compound & symmetry & method & result \\
\hline
Au$_2$InSbSe$_4$ & P1, No. 1 & r2SCAN+rVV10 & hole mass (at 19° from [01−1]) 0.49 m_e; hole mass (at 16° from the normal to the bc plane) 0.97 m_e; hole mass (at 17° from [1−1−1]) 1.6 m_e \\
Ag2AsS2 & Pc & r2SCAN meta-GGA & hole mass (at 2° from c) 0.58 m_e; hole mass (along b) 2.1 m_e; hole mass (at 2° from the normal to the bc plane) 15 m_e \\
magnesium metasilicate & Pna2$_1$, No. 33 & r2SCAN meta-GGA & hole mass (along a) 3.7 m_e; hole mass (along c) 6.8 m_e; hole mass (along b) 15 m_e \\
Bi2MgMnS4Cl2 & C2/m & r2SCAN meta-GGA & hole mass (along a) 0.60 m_e; hole mass (along b) 0.68 m_e; hole mass (along c) 8.8 m_e \\
CsKO$_3$Se & P$\bar{3}$m1, No. 164 & r2SCAN meta-GGA & hole mass (in the ab plane) 26 m_e; hole mass (along c) 1.5 m_e \\
strontium bismuth aluminum oxide (Sr$_3$BiAlO$_6$) & P2$_1$/c, No. 14 & r2SCAN meta-GGA & hole mass (at 7° from a) 0.83 m_e; hole mass (at 7° from the normal to the ab plane) 0.89 m_e \\
ordered Cs$_{0.5}$Rb$_{1.5}$WS$_4$ & P$\bar{3}$m1, No. 164 & r2SCAN+rVV10 & hole mass (in the ab plane) 1.5 m_e; hole mass (along c) 17 m_e \\
copper gold fluoride (CuAuF$_4$) & P$\bar{1}$, No. 2 & r2SCAN meta-GGA & hole mass (at 12° from [101]) 5.6 m_e; hole mass (at 17° from [10−1]) 24 m_e; hole mass (at 8° from the normal to the ac plane) 45 m_e \\